First-principles data

| Compound | Space group | Case | Functional | Result |
|---|---|---|---|---|
| Y2ScInN4 | P4/mmm | +1.5% biaxial strain in the (001) plane | vdW-DF3-opt1 | min. optical phonon freq. at Γ (imag. as negative) -203.1 cm-1 |
| lutetium niobate (LuNbO4) | Cmc21 | - | MACE-MPA-0 (machine-learned potential) | E_form -3.19 eV atom⁻¹ |